First-principles data

We ran HSE06 on Ca substituting for Pd in pyrite-type PdN2 in Pa-3 (1 in 8) and found that its calculated E_LUMO − E_HOMO is 0.000 eV.
We ran B1WC on Sc3VO6 in R-3, no. 148 and found that its calculated E_LUMO − E_HOMO is 2.235 eV and its largest single-site spin moment (m_max) is 1.808 μ_B.
We ran PBEsol on a Mo_Ga center in chalcopyrite CGSe (12.5% Mo doping) and found that its calculated E_LUMO − E_HOMO is 0.000 eV.
We ran PBEsol on a Va_Ge^× center (site 2 of 2) in GeSi5 in R3, no. 146 (periodic cell with 48 atoms) and found that its calculated E_LUMO − E_HOMO is 0.000 eV.
We ran HSE06 on Ga4NPAs2 in Amm2, no. 38 and found that its calculated E_LUMO − E_HOMO is 0.174 eV.
When a S_N center in C3N in Cmmm, no. 65 (25% S doping) is calculated with HSE06+D3(BJ) (remark: doubtful: the moment doesn't fit the electron count, so bands are partly filled on this k-mesh), the calculated E_LUMO − E_HOMO is 0.000 eV, the net spin magnetization integrated over the cell is 0.778 μ_B and the largest single-site spin moment (m_max) is 0.440 μ_B.
We ran HSE06 on a Va_In^× center (next to 4 P) in In4GaP4As in I-4m2, no. 119 (periodic cell with 30 atoms) (remark: doubtful: the moment doesn't fit the electron count, so bands are partly filled on this k-mesh) and found that its calculated E_LUMO − E_HOMO is 0.000 eV, its net spin magnetization integrated over the cell is 2.25 μ_B and its largest single-site spin moment (m_max) is 0.443 μ_B.
When an In_i^× center in In2Al2P3As in Fmm2, no. 42 (periodic cell with 32 atoms) is calculated with HSE06, the calculated E_LUMO − E_HOMO is 0.000 eV.